{"compound": "As1 H1 Rb2", "space_group": "Cmcm", "system": "substitutional Sr on the Rb site, site fraction 1/16", "method": "r2SCAN", "lattice constant a [Å]": 8.479, "lattice constant b [Å]": 7.978, "lattice constant c [Å]": 8.471, "mean distance from the doped site to its 2 nearest neighbours [Å]": 3.076, "change in volume per atom [%]": -0.971}